Compound; Space group; Method; Remark; Energy of formation [eV per atom]
scandium zinc aluminum oxide (ScZn3AlO6); R3m, #160; PBEsol; -; -2.32
intermetallic Hf4Ir2Co; R-3m, #166; TM; doubtful: it includes the strain energy of another functional's geometry; -0.62
MgIn2Se4; I-4; LDA; -; -0.71
cerium copper ruthenium silicide (Ce2CuRuSi2); P-4m2, #115; LDA; doubtful: it includes the strain energy of another functional's geometry; -0.49